DFT results

AlGa2B2N5 (R3m, No. 160); DFT (r2SCAN) (remark: without LO-TO splitting); maximum zone-center phonon frequency (no LO-TO splitting): 1189 1/cm
Ag2GeS3 (Cc, No. 9), +0.5% biaxial strain in the (010) plane; hybrid DFT (HSE06); maximum distance from Ge to its first-shell neighbors: 2.340 angstrom; out-of-plane strain ε_⊥ for the (010) orientation: -0.365 %
CoNbSi (F-43m, No. 216); DFT (LDA); electron band mass: 0.21 m₀
PtIrO4 (Cmmm, No. 65); HSEsol (remark: doubtful: the cells may be in different spin or electronic states, so their differences needn't come from the stated change); electronic density of states near the Fermi level (within about 0.4 eV): 0.330 states/eV per atom